Calculated properties

1. Pt2Cu9Au (space group P4/mmm): DFT (r2SCAN) color coordinate L* 84, CIE a* 1, b* coordinate in CIELAB colour space 5, metric chroma C*ab 5
2. Ti4CoIn3 (space group P4/mmm): r2SCAN with spin–orbit coupling Co orbital moment for magnetization along the b axis 0.044 μB, local orbital moment on Co for spin quantisation along the c axis 0.043 μB
3. Na₂BeS₂ (space group #72): DFT (r2SCAN) calculated energy gap 4.25 eV
4. Sr₅N₂S₂ (space group #12): r2SCAN+rVV10 electron density-of-states effective mass 0.33 m_e, conduction-band effective DOS at room temperature 4.8e+18 cm⁻³, energy offset of the second conduction band from the first 1.23 eV, effective hole mass 2.6 m_e, density-of-states mass md* for holes 2.9 m_e, NV (300 K) 1.3e+20 cm⁻³
5. La₆SiSe₂S₃ (space group #12): r2SCAN+rVV10 zz component of the Si electric-field-gradient tensor in its principal axis system 0.28 ×10²¹ V/m², electric field gradient asymmetry η at the silicon nucleus 0.27, zz component of the Se electric-field-gradient tensor in its principal axis system -1.26 ×10²¹ V/m², electric field gradient asymmetry η at the selenium nucleus 0.62
6. Mn₃Fe₂Sn(PO₄)₆ (space group #1): r2SCAN+U mn* at 23° to the bc-plane normal 4.2 m_e, me* at 9° from [11̄1̄] 5.6 m_e, me* at 18° from [011̄] 8.6 m_e
7. Ca₅Ga₂Si (space group #140): DFT (r2SCAN) Ca 3d contribution to N(EF) in states per eV per Ca atom 0.47, Ga 4s contribution to N(EF) in states per eV per Ga atom 0.007, Ga 4p contribution to N(EF) in states per eV per Ga atom 0.87, Si 3p contribution to N(EF) in states per eV per Si atom 0.37
8. NiRh4Pt3 (space group I4/mmm): DFT (r2SCAN) ρλ along the worst axis 6.44 ×10⁻¹⁶ Ω m², transport spin polarisation -27 %